Computed values

Formula	Symmetry	System	Theory	Remark	Result
L12 Pu3Ga (311) surface	-	8.0 Å thick film	PBEsol	not the ground state	E_vac − E_F 3.2 eV
Y5Ge3	P63/mcm	germanium-site zinc (Zn_Ge), substitution level 1/12	r2SCAN	-	lattice parameter a 8.494 Å; cell parameter along the c axis 6.481 Å; mean distance between the dopant and its 11 nearest neighbours 3.227 Å; change in average atomic volume 0.543 %
Ti4VO8	C2/m	titanium-site cobalt (Co_Ti) (site 3 of 3), substitution level 1/8	r2SCAN	-	mean density of states in a window of roughly ±0.4 eV centred on E_F 0.356 states/eV per atom; electron spin polarization in an energy window around E_F -9.74 %; total spin moment per cell 4.19 μB; max. atomic spin moment m_s 2.177 μB
NbSnTe3Se	Pm	-	HSE06+D3(BJ)	-	mean density of states in a window of roughly ±0.4 eV centred on E_F 0.311 states/eV per atom
FeNiGa2	P4/mmm	Zn substituting for Fe, 1 in 8	r2SCAN	-	lattice parameter a 4.180 Å; cell parameter along the c axis 2.841 Å; mean distance between the dopant and its 8 nearest neighbours 2.580 Å; change in average atomic volume 5.904 %
TiNbCAs	P-3m1	neutral Nb-on-As antisite, 32-atom cell, from the pure elements	BEEF-vdW	doubtful: it includes the strain energy of another functional's geometry	formation energy 3.8 eV
HfZr3CN3 (110) surface	P4mm	6.9 Å thick film	r²SCAN+SOC	-	mean density of states in a window of roughly ±0.2 eV centred on E_F 0.218 states/eV per atom
HfIrNi2Ge2	P4mm	-	r²SCAN+rVV10	-	volume 14 Å^3/atom